Computed values

## Zr2TiSnS8 [C2/m], neutral Sn-on-S antisite (next to 1 Sn and 2 Zr), 24-atom cell, from the pure elements
PBE results
defect formation enthalpy ΔHf: 0.80 eV

## paraelectric SbSI, neutral S vacancy, 24-atom host supercell, chemical potentials taken from the elemental phases
vdW-DF-cx results
remark: doubtful: it includes the strain energy of another functional's geometry
defect formation enthalpy ΔHf: 1.64 eV

## ordered Sn0.375Ge0.625 [P3m1], neutral Sn vacancy (site 1 of 3), Sn-rich limit, 32-atom supercell
optB86b-vdW results
remark: doubtful: it includes the strain energy of another functional's geometry
defect formation enthalpy ΔHf: 1.97 eV

## ordered Ge0.5Si0.5O2 [P-421m], neutral Si vacancy, 24-atom host supercell, chemical potentials taken from the elemental phases
PBEsol results
defect formation enthalpy ΔHf: 14.34 eV